| Formula | Space group | Theory | Remark | Heat of formation [eV/atom] |
|---|---|---|---|---|
| tetragonal Ba2HfO4 | I4/mmm, tetragonal | DFT (PBEsol) | doubtful: it includes the strain energy of another functional's geometry | -3.21 |
| tetragonal AlAuO2 | P4/mmm, tetragonal | DFT (PBE) | doubtful: it includes the strain energy of another functional's geometry | -1.12 |